Computed values

- lanthanum(III) sulfate (La$_{2}$(SO$_{4}$)$_{3}$) (#15): DFT-r2SCAN incompressibility 54 GPa